Within HISS, a C vacancy with added 3 H near the interface of SiO2 on the polar faces of 4H-SiC (3.8 Å into the 4H-SiC from interface 1, the Si face, (0001), of 4H-SiC against SiO2) (remark: one site in one model; a metastable level in HSE06; the same calculation in HSE06 missed its lab check) is found to have a transition level above valence band of 4H-SiC (+3/+2) of 1.23 eV.